Computed values

Within r²SCAN, Ba2Sn6Bi in P-3m1, no. 164 is found to have an unscreened free-electron (Drude) plasma energy of 4.21 eV, an unscreened plasma energy (minimum over polarisation directions) of 3.18 eV, an energy of the lowest-lying plasmon of 11.21 eV, a −ε′/ε″ (633 nm) of 0.39, an αs (opaque sample) of 34 % and a luminous transmittance of a 10 nm thick film of 23 %.
MgGa5O8 in F-43m, no. 216 was studied in r²SCAN, where its unscreened free-electron (Drude) plasma energy equals 2.84 eV, its energy of the lowest-lying plasmon equals 1.16 eV, its interband threshold energy Eib equals 1.28 eV, its energy width of the transparent range above the plasmon equals 0.12 eV, its −ε′/ε″ (633 nm) equals 0.00 and its αs (opaque sample) equals 73 %.
YSc2Pd4In in R-3m, no. 166 was studied in r²SCAN, where its unscreened free-electron (Drude) plasma energy equals 4.20 eV, its unscreened plasma energy (minimum over polarisation directions) equals 4.05 eV, its energy of the lowest-lying plasmon equals 11.62 eV, its −ε′/ε″ (633 nm) equals 0.48, its αs (opaque sample) equals 40 % and its luminous transmittance of a 10 nm thick film equals 48 %.
CaCuZnAl in R3m, no. 160 was studied in r²SCAN, where its unscreened free-electron (Drude) plasma energy equals 5.66 eV, its unscreened plasma energy (minimum over polarisation directions) equals 3.77 eV, its energy of the lowest-lying plasmon equals 11.70 eV, its −ε′/ε″ (633 nm) equals 0.87, its αs (opaque sample) equals 35 % and its luminous transmittance of a 10 nm thick film equals 43 %.
Sr2AgSn in P4/mmm, no. 123 was studied in r²SCAN, where its unscreened free-electron (Drude) plasma energy equals 3.60 eV, its unscreened plasma energy (minimum over polarisation directions) equals 2.63 eV, its energy of the lowest-lying plasmon equals 8.54 eV, its −ε′/ε″ (633 nm) equals 0.45, its αs (opaque sample) equals 42 % and its luminous transmittance of a 10 nm thick film equals 39 %.
Within r²SCAN, Ca2N2F in C2/c is found to have an unscreened free-electron (Drude) plasma energy of 2.55 eV, an unscreened plasma energy (minimum over polarisation directions) of 0.29 eV, an energy of the lowest-lying plasmon of 2.23 eV, an energy width of the transparent range above the plasmon of 1.09 eV, an αs (opaque sample) of 63 % and a luminous transmittance of a 10 nm thick film of 85 %.
Within r²SCAN, Zn3Ga2 in R-3m is found to have an unscreened free-electron (Drude) plasma energy of 10.28 eV, an unscreened plasma energy (minimum over polarisation directions) of 9.49 eV, an energy of the lowest-lying plasmon of 13.06 eV, a −ε′/ε″ (633 nm) of 2.3, an αs (opaque sample) of 9 % and a luminous transmittance of a 10 nm thick film of 9 %.
Ag3Pd3Te8 in R-3m, no. 166 was studied in r2SCAN+rVV10, where its unscreened free-electron (Drude) plasma energy equals 3.07 eV, its energy of the lowest-lying plasmon equals 15.70 eV, its −ε′/ε″ (633 nm) equals 0.21, its αs (opaque sample) equals 42 %, its luminous transmittance of a 10 nm thick film equals 34 % and its hyperbolic bandwidth equals 0.00 eV.
Mg14ZnAl in P4/mmm was studied in r²SCAN, where its unscreened free-electron (Drude) plasma energy equals 7.18 eV, its unscreened plasma energy (minimum over polarisation directions) equals 7.08 eV, its energy of the lowest-lying plasmon equals 11.28 eV, its −ε′/ε″ (633 nm) equals 3.1, its αs (opaque sample) equals 10 % and its luminous transmittance of a 10 nm thick film equals 22 %.
HfCu2Zn3 in P6_3/mmc, no. 194 was studied in r²SCAN, where its unscreened free-electron (Drude) plasma energy equals 4.81 eV, its unscreened plasma energy (minimum over polarisation directions) equals 3.87 eV, its energy of the lowest-lying plasmon equals 14.17 eV, its −ε′/ε″ (633 nm) equals 0.46, its αs (opaque sample) equals 37 % and its luminous transmittance of a 10 nm thick film equals 27 %.
Within r²SCAN, Ca5LaAu6 in Cmmm, no. 65 is found to have an unscreened free-electron (Drude) plasma energy of 4.87 eV, an unscreened plasma energy (minimum over polarisation directions) of 4.64 eV, an energy of the lowest-lying plasmon of 2.48 eV, an energy width of the transparent range above the plasmon of 0.00 eV, a −ε′/ε″ (633 nm) of 1.4 and an αs (opaque sample) of 32 %.
Within r2SCAN+rVV10, NH4Te2·NH3 in P1, no. 1 is found to have an unscreened free-electron (Drude) plasma energy of 3.12 eV, an unscreened plasma energy (minimum over polarisation directions) of 0.42 eV, an energy of the lowest-lying plasmon of 9.30 eV, an interband threshold energy Eib of 1.45 eV, an αs (opaque sample) of 74 % and a luminous transmittance of a 10 nm thick film of 65 %.